## α-CaF2, oxygen-oxygen pair (O(F)–O(F)), charge +2, Cs but nearly C2v symmetry, local vibrational mode: the only one, mainly a stretch of O-O
r2SCAN results
mode kinetic energy fraction on the second of the defect's two O atoms: 0.51
fraction of the mode's kinetic energy on one of the two O atoms of the defect: 0.49
tilt of the oscillation direction away from ⟨100⟩ for the other O atom of the defect complex: 0 degrees

## wurtzite GaN (P6_3mc, hexagonal), vacancy-boron pair (V(N)–B(Ga)), charge +1, C3v symmetry, local vibrational mode: the highest of 5, 2-fold degenerate
r2SCAN results
mode kinetic energy fraction on the defect B: 0.67
KE(N)/KE(mode) for N at 1.53 Å from defect B (maximum over 3 such atoms): 0.10
fractional contribution to the mode's kinetic energy from the 2nd largest contributor of 3 nitrogen atoms 1.53 Å from the defect's boron: 0.10
fractional contribution to the mode's kinetic energy from the 3rd largest contributor of 3 nitrogen atoms 1.53 Å from the defect's boron: 0.08

## zinc blende InP (F-43m, cubic), phosphorus-carbon pair (P(In)–C(P)), charge +1, C3v symmetry, local vibrational mode: the 8th highest of 8 found about its light atoms, 2-fold degenerate, in a phonon gap
r2SCAN results
remark: further local modes may be missing
mode kinetic energy fraction on the defect P: 0.22
weight in the mode's kinetic energy distribution (KED) of a single P at 2.33 Å from the defect P, highest of 3 such atoms: 0.20
2nd largest fractional contribution to the kinetic energy of the mode among the 3 phosphorus atoms 2.33 Å from the defect's phosphorus atom: 0.17
KE_atom/KE_mode for P at 2.33 Å from the defect P (rank 3 of 3 such atoms, largest share first): 0.14
mode kinetic energy fraction on the defect C: 0.02

## polar orthorhombic HfO2 (Pca2_1, orthorhombic), carbon-carbon pair (C(O)–C(O)), charge -2, at a 3-fold site of O and a 4-fold site of O, C1 symmetry, local vibrational mode: the 2nd highest of 2, an asymmetric Hf-C-Hf stretch
r2SCAN results
remark: may lie within the host's longitudinal optical band
mode kinetic energy fraction on the second of the defect's two C atoms: 0.80

## zinc blende AlAs, oxygen replacing arsenic, charge -1, Cs symmetry, local vibrational mode: the 2nd highest of 8
r2SCAN results
mode kinetic energy fraction on the defect O: 0.36
proportion of the vibrational mode's kinetic energy carried by an Al neighbour 1.85 Å away from the O of the defect (greater share of 2 such neighbours): 0.28
mode kinetic energy fraction on Al at 1.85 Å from the defect O atom (lower value of 2 such neighbors): 0.28
vibration angle of the defect's O atom from a ⟨100⟩ direction: 20 degrees

## HfZrO4 (Pc), Al on Hf's site next to N on O's site, polar orthorhombic phase, Hf and Zr in alternate (001) planes, charge +1, at a 3-fold site of O, C1 symmetry, local vibrational mode: the only one, mainly a stretch of O-N
r2SCAN results
mode kinetic energy fraction on O at 1.42 Å from the defect's N: 0.50
mode kinetic energy fraction on the defect N: 0.48

## zinc blende GaP, zinc-nitrogen pair (Zn(Ga)–N(P)), charge -1, C3v symmetry, local vibrational mode: the highest of 2, 2-fold degenerate
r2SCAN results
mode kinetic energy fraction on the defect N: 0.92

## tungstenite (WS2) (P6_3/mmc, hexagonal), hydrogen-chlorine pair (H(i)–Cl(S)), 2H polytype, at the measured lattice, charge -1, Cs symmetry, local vibrational mode: the 5th highest of 5, mostly of atoms other than the defect's H, in a phonon gap
r2SCAN results
fractional contribution to the mode kinetic energy from a Cl neighbour 2.06 Å away from the H of the defect: 0.81
fractional contribution to the mode kinetic energy from a W neighbour 1.80 Å away from the H of the defect: 0.02
fractional contribution to the mode kinetic energy from a W neighbour 1.81 Å away from the H of the defect: 0.02

## monoclinic ZrO2 (P2_1/c, monoclinic), nitrogen-carbon pair (N(O)–C(O)), charge +2, at a 3-fold site of O, C1 symmetry, local vibrational mode: the only one, mainly a stretch of N-C
r2SCAN results
mode kinetic energy fraction on the defect C: 0.54
mode kinetic energy fraction on the defect N: 0.46

## cubic In2O3, oxygen-molybdenum pair (O(i)–Mo(In)), charge 0, C1 symmetry, local vibrational mode: the 6th highest of 6, mostly of atoms other than the defect's O, in a phonon gap
r2SCAN results
fractional contribution to the mode kinetic energy from a Mo neighbour 1.82 Å away from the O of the defect: 0.18
fractional contribution to the kinetic energy of the mode from one oxygen atom located 2.65 Å from the defect oxygen: 0.17
squared amplitude of the normalized mass-weighted eigenvector on a nearby In atom (larger value of 2 such atoms): 0.09
mode kinetic energy fraction on the smaller contributor of 2 nearby In atoms: 0.06

## sapphire (Al2O3), zinc-carbon pair (Zn(Al)–C(O)), charge +2, C1 symmetry, local vibrational mode: the highest of 2
r2SCAN results
mode kinetic energy fraction on the defect C: 0.65
mode kinetic energy fraction on O at 1.43 Å from the defect's C: 0.17
mode kinetic energy fraction on O at 1.44 Å from the defect's C: 0.14
tilt of the defect C atom's oscillation direction away from the c-axis: 11 degrees

## zinc blende ZnSe (F-43m, cubic), vacancy-nitrogen pair (V(Se)–N(Se)), charge -1, Cs symmetry, local vibrational mode: the 3rd highest of 4, mainly a stretch of Zn-N
r2SCAN results
remark: the structure may be metastable in r2SCAN
mode kinetic energy fraction on the defect N: 0.91
fractional contribution to the mode kinetic energy from a Zn neighbour 1.99 Å away from the N of the defect: 0.06
vibration angle of the defect's N atom from a ⟨111⟩ direction: 11 degrees

## 2H-WSe2, phosphorus-molybdenum pair (P(Se)–Mo(W)), 2H polytype, at the measured lattice, charge 0, Cs symmetry, local vibrational mode: the 2nd highest of 3, mainly a stretch of W-P
r2SCAN results
mode kinetic energy fraction on the defect P: 0.86
fractional contribution to the mode kinetic energy from a W neighbour 2.40 Å away from the P of the defect: 0.09
fractional contribution to the mode kinetic energy from a Mo neighbour 2.40 Å away from the P of the defect: 0.02
tilt of the defect P atom's oscillation direction away from the c-axis: 60 degrees

## anatase (TiO2), hydrogen-magnesium pair (H(i)–Mg(Ti)), charge -1, C1 but nearly Cs symmetry, local vibrational mode: the highest of 2, mainly a stretch of O-H
r2SCAN results
mode kinetic energy fraction on the defect H: 0.94
mode kinetic energy fraction on O at 0.97 Å from the defect's H: 0.06
tilt of the defect H atom's oscillation direction away from the c-axis: 83 degrees

## rutile SnO2, hydrogen-gallium pair (H(i)–Ga(Sn)), charge 0, Cs symmetry, local vibrational mode: the 2nd highest of 4, a bend or wag of H across its bond to O
r2SCAN results
mode kinetic energy fraction on the defect H: 0.96
tilt of the defect H atom's oscillation direction away from the c-axis: 90 degrees

## wurtzite ZnO (P6_3mc, hexagonal), copper-aluminum pair (Cu(Zn)–Al(Zn)), charge +1, Cs symmetry, local vibrational mode: the highest of 7, mainly a stretch of O-Al
r2SCAN results
mode kinetic energy fraction on O at 1.77 Å from the defect's Al: 0.56
mode kinetic energy fraction on the defect Al: 0.37
tilt of the defect Al atom's oscillation direction away from the c-axis: 0 degrees

## diamond-cubic Ge (Fd-3m), N on Ge's site next to interstitial O, at the measured lattice, charge +1, Cs symmetry, local vibrational mode: the 4th highest of 5, shared by the defect's O and N
r2SCAN results
mode kinetic energy fraction on the defect N: 0.63
mode kinetic energy fraction on the defect O: 0.14
fractional contribution to the mode kinetic energy from a Ge neighbour 1.81 Å away from the O of the defect: 0.11
fractional contribution to the mode kinetic energy from a Ge neighbour 1.75 Å away from the O of the defect: 0.06
fractional contribution to the mode kinetic energy from a Ge neighbour 2.05 Å away from the N of the defect: 0.03
vibration angle of the defect's N atom from a ⟨100⟩ direction: 9 degrees